compound & space group & system & theory & result \\
\hline
BaY2Se4 & Pnma, #62 & - & HSE & electronic dielectric constant 5.94; refraction index 2.44; n_max − n_min 0.059; reflectance in the transparent region below the gap 0.175; electronic part of the polarisability (α_el) 29.8 Å³ per formula unit \\
SrGaAsO & P6_3mc, #186 & - & r²SCAN & k²_max (thickness-shear mode) 4.6 %; maximum e_31,f 0.41 C/m²; maximum harvesting FOM (e_31,f)²/(ε_0ε_r) 1.5 GPa \\
Ca3LaP2N & Immm, #71 & electrons as charge carriers & HSE06 + SOC & Seebeck coefficient at 900 K and a carrier concentration of 1e+18 cm⁻³ -542 μV/K; Seebeck coefficient at 900 K and a carrier concentration of 1e+19 cm⁻³ -346 μV/K; Seebeck coefficient at 900 K and a carrier concentration of 1e+20 cm⁻³ -167 μV/K; Seebeck coefficient at 900 K and a carrier concentration of 1e+21 cm⁻³ -84 μV/K \\
BaSr2GaO4F & I4/mcm, #140 & absolute temperature 600 K & r²SCAN & a-axis κ_ph within one 100 nm crystallite 1.4 W/(m·K); lattice thermal conductivity κ_L of an individual 100 nm crystallite along the b axis 1.4 W/(m·K); lattice contribution to the thermal conductivity along c within one grain of size 100 nm 1.5 W/(m·K) \\